DFT results

[rev-vdW-DF2] (2×1) Si(001) with H termination everywhere else, band of the twist of SiH2 bonded to C and Ge (mixed with the rock of CH3 bonded to Si; one mode per cell) at the reacting site after the step SiH3CH3(g) → SiH2CH3* + H* (at the two atoms of one dimer (bare Ge and bare Ge)), 2.4 nm² cell (remark: the product may have lower forms): harmonic normal-mode frequency = 586 cm-1
[HSE06 at r2SCAN's lattice] α-quartz SiO2 in P3_221, #154, pair made of a fluorine dopant on an oxygen site and a silicon-site vacancy (F_O–V_Si), charge +1, C1 symmetry, local vibrational mode: the highest of 2 found about its light atoms, an asymmetric O-O-Si stretch, in a phonon gap (remark: its lab check passed, but had no case like this; further local modes may be missing): harmonic mode frequency ω (72-site supercell, Brillouin zone sampled at one point) = 980 cm-1